First-principles data

* CoFe, (100) film, roughly 8 Å in thickness, outermost Fe sites occupied by Ru: DFT-LDA largest spin moment on one atom 2.648 μB